Computed values

| Crystal | Symmetry | System | Theory | Formation energy from the elements [eV/atom] |
|---|---|---|---|---|
| Ga2GeTe4 | P1 | - | r²SCAN+rVV10 | -0.22 |
| O$_4$Ra$_2$Th | Pbam | - | HSE | -3.07 |
| In$_2$Ru$_3$Sn$_5$ | I$\bar{4}$3m | spin polarization neglected | r²SCAN | -0.10 |
| Mo$_2$NbO$_{12}$TiY | Cm | - | r²SCAN+rVV10 | -2.75 |
| CuIn$_2$O$_4$W | P1 | - | r²SCAN | -1.48 |
| CdFe$_3$Ir | P2/m | - | r²SCAN | 0.05 |
| Sr2ErRuO6 | P21/c | - | r²SCAN | -2.77 |
| FeRhO2(SO4) | P21/m | - | r²SCAN+U+rVV10 | -1.37 |
| AlSb$_4$Y$_3$ | P6$_3$/mmc | - | r²SCAN+rVV10 | -0.93 |
| CuNbN2 | R-3m | - | SCAN | -0.57 |
| Pt2IrO6 | Pmn21 | - | r²SCAN | -0.73 |
| InO$_2$Sc$_2$ | I4/mmm | - | r²SCAN | -2.59 |
| AsRuV | P$\bar{6}$2m | - | GGA-PBEsol | -0.32 |
| Al$_4$N$_5$Y | Cmc2$_1$ | - | r²SCAN | -1.60 |
| O$_5$PdRuY | Pnnm | - | r²SCAN | -1.75 |
| Co$_5$Pd$_3$ | Pmmm | - | r²SCAN | 0.00 |
| PtGe3 | P21/m | no spin | r²SCAN | -0.11 |
| CuNi$_4$O$_5$ | C2/m | - | r²SCAN+U | -1.11 |
| Cs2TlMnBr3Cl3 | I4/mmm | - | r²SCAN+rVV10 | -1.62 |
| BaCu$_4$N$_2$ | P$\bar{1}$ | - | r²SCAN | -0.16 |
| N$_6$Ta$_3$Ti | Cmm2 | - | r²SCAN | -1.26 |
| Ga$_4$O$_8$V | C2/m | - | r²SCAN+U | -2.24 |
| TaN2 | C2/m | - | r²SCAN | -0.96 |
| BNO$_3$Y$_2$ | P3m1 | - | r²SCAN | -2.96 |